Calculated properties

| Crystal | Space group | Method | Result |
|---|---|---|---|
| InZn₂Au | No. 59 | r²SCAN+rVV10 | elastic shear modulus 25 GPa; modulus of elasticity in tension 69 GPa |
| Zn₂SnO₆C | No. 12 | r²SCAN+rVV10 | net magnetic moment μ 0.0 Bohr magnetons per atom |